DFT results

* Sn5Se5S(100) slab [C2/m], slab thickness = 12.2 Å: r2SCAN E_vac − EF 5.27 eV
* chalcopyrite ZnSnP2 [I-42d], As dopant on a Zn site, sublattice concentration 1/8: r2SCAN cell parameter a 5.694 Å, lattice constant c 11.38 Å, mean distance between the dopant and its 4 nearest neighbours 2.531 Å, change in cell volume per atom 2.179 %
* Hf4NbC2N3(110) slab [I4mm], slab thickness = 6.8 Å: r2SCAN density of electronic states g(E) within roughly 0.2 eV on either side of the Fermi level 0.263 states/eV per atom
* Ti3Se4 [P63/m], W dopant on a Ti site, sublattice concentration 1/12: HSE06 (remark: doubtful: the average over energy may be far from the value at the Fermi level itself, and can even change the other way) density of electronic states g(E) within roughly 0.4 eV on either side of the Fermi level 0.394 states/eV per atom